Simulation summary

W at the Σ5 (310)[001] symmetric tilt grain boundary in bcc Mo, substituting for Mo, 1.27 solute atoms per nm² | r2SCAN (remark: the solute's site lies off the boundary plane) | closest W-Mo approach 2.64 Å | Bader partial charge on the W solute -0.16 e | solute-induced expansion normal to the boundary (relative to the clean boundary) 0.00 Å